{"formula": "Sr3TaGa2O9", "sg": "P-3m1", "case": "Si substituting for Ga, 1 in 4", "xc": "r2SCAN+SOC", "mean density of states in a window of roughly ±0.4 eV centred on EF [states/eV per atom]": 0.318}